Computed values

crystal  system  theory  remark  shortest Al–O bond length [Å]  maximum Al–O bond length [Å]  distance from surface Al to the bonded N atom of the adsorbate [Å]
hydroxylated α-Al2O3(0001), with 5.1 terminal OH and 5.1 bridging OH per nm²  surface Al atom (bonded to 4 O, and to N of the adsorbate; 1.6 Å below the adsorbate-free surface's top heavy atom) beside intact adsorbed pyridine, coverage 0.73 per nm²  r2SCAN+rVV10  a bond of the surface opens  1.75  1.96  2.01